Formula, System, Functional, Remark, "a_iso (29Si, atom with the most spin, q = 0) [MHz]"
interstitial H near the interface of nitrided SiO2 on Si(110), "site in a-SiO2 at 0.5 Å from interface no. 1, bound to 1 N in the +1 state and to 1 Si in the -1 state", HSE06 hybrid DFT, "one site in one model; the H stays a proton, with its electrons on the stack's own atoms; this method missed its lab check", -112.7